crystal  symmetry  method  energy of mixing from Al5NP4 and Ga5NP4 in the I-4 structure [meV/atom]
AlGa4NP4  P1  hybrid DFT (HSE06)  -7.109